Simulation summary

Q: What does transition-state theory on ωB97M-V//r²SCAN+rVV10 give for the reaction O-[C6H15Si]* + HfCl4 → O-HfCl3* + [C6H15Si]Cl at a full inhibitor layer of butyl(dimethylamino)dimethylsilane (bound by SiMe2(nBu)(NMe2) + H* → SiC6H15* + C2H7N; 2.1 per nm²) on amorphous SiO$_2$ surface with an OH density of 4.1 nm⁻² (1.45 nm² supercell, gas pressure 10 Pa) (remark: not checked against measurements; one patch of a glass that a learned potential made; the slab has a lower form; with estimated vibrations)?
A: The log10 of the site-normalised net rate (s⁻¹) at 150 °C, parallel reactions not considered is -12.7, the log10 of the site-normalised net rate (s⁻¹) at 250 °C, parallel reactions not considered is -10.3 and the log10 of the site-normalised net rate (s⁻¹) at 350 °C, parallel reactions not considered is -8.7.

Q: What does DFT (PBEsol) give for an individual Au adatom on top of the second pseudomorphic Au layer on Ru(0001) (remark: not checked against measurements; the adatom is metastable, as it's lower once it enters or rearranges the surface; the added element's arrangement is assumed)?
A: The E$_a$ for hopping along the fast-diffusion direction is 0.057 eV.

Q: What does DFT (PBEsol) give for wurtzite AlN alloyed with Sc at 8.33% of the cation sites ((0001) growth plane, -2% biaxial strain, disorder represented by a single quasi-random Al$_{44}$Sc$_4$N$_{48}$ supercell) (remark: not checked against measurements)?
A: The lattice constant a is 3.087 Å and the cell parameter c is 5.065 Å.

Task: estimate the transition-state theory on r²SCAN+rVV10 result for the reaction Si-O + H2O → Si-OH + H-O of one molecule with one Si-O bond in Y$_2$Si$_2$O$_7$ (amorphous) (for cleavage of one typical Si–O bond of length 1.64 Å, Si center bound to 4 O, departing O bound to 1 Si and 2 Y, angles at O of 97° and 124° to the bond) (remark: not checked against measurements; a learned potential made the glass; other bonds change too; the search is unsure in glasses with a metal; the highest of 2 saddles; a higher saddle may lie on the way; no tunnelling or back reaction).
Answer: lg r at 400 °C (reaction frequency r per bond in s⁻¹, gas uptake equilibrated at 1 bar) -7.0 and lg r at 900 °C (reaction frequency r per bond in s⁻¹, gas uptake equilibrated at 1 bar) -1.9

Task: estimate the hybrid DFT (HSE06) result for Pca2₁ HfO$_2$ with 3.12% Te on the cation sites (unstressed, disorder represented by a single Hf$_{31}$TeO$_{64}$ quasirandom cell) (remark: not checked against measurements).
Answer: lattice constant a 5.257 Å, lattice constant b 5.043 Å and cell parameter c 5.068 Å

Task: estimate the RPBE//rev-vdW-DF2 result for an adlayer of OH on Al/Sc-terminated Al3Sc(111) (1.16 nm² cell) (remark: not checked against measurements; the surface itself rearranges).
Answer: average formation energy per adsorbate at a coverage of 14.6 nm⁻², relative to gas-phase H$_2$O and H$_2$ -0.80 eV

Task: estimate the rev-vdW-DF2 result for O in place of one Co atom in the top plane of the Co/Si-terminated CoSi2(110) surface (O relaxes off the site) (remark: this method missed its lab check on pure metals).
Answer: substitutional incorporation energy of O from H$_2$O gas, with H$_2$ released and the displaced Co placed in ferromagnetic solid Co 0.18 eV and E$_{segr}$ from a like site at 3.8 Å depth to this site (negative if exothermic) -1.61 eV

Q: What does DFT (r2SCAN) give for InAs (F-43m) with Ge on 1.56% of the As sites (2.8×10²⁰ cm⁻³) (periodic array of neutral dopants, at the undoped r2SCAN+rVV10 lattice, no spin-orbit coupling) (remark: the same calculation in HSE06 missed its lab check)?
A: The blue shift of the absorption edge is 0.207 eV, the free-hole optical mass m$_{opt}$ is 0.492 m_0 and the bare plasma energy is 0.882 eV.